Calculated properties

| crystal | case | theory | remark | Ev of the slab's upper half relative to E_vac [eV] | conduction band minimum of the slab's upper half relative to vacuum [eV] |
|---|---|---|---|---|---|
| one-OH-one-H-per-dimer Ge(100)-(2×1) with all OH on the same side of the row, after 2.3 nm⁻² of the OH is displaced by Cl | 1.28 nm^2 surface supercell | r²SCAN+rVV10 | this method missed its lab check on level shifts | -5.75 | -4.36 |